First-principles data

Q: What does TASK give for a Se vacancy with added O near the interface of amorphous Al2O3 on monolayer WSe2 (1.6 Å into the monolayer WSe2 from interface 1) (remark: one site in one model; a metastable level in HSE06; includes a wider rearrangement of the stack; an unsure charge correction; the same calculation in HSE06 missed its lab check)?
A: The ε(-1/-2) − E_VBM (monolayer WSe2) is 1.08 eV.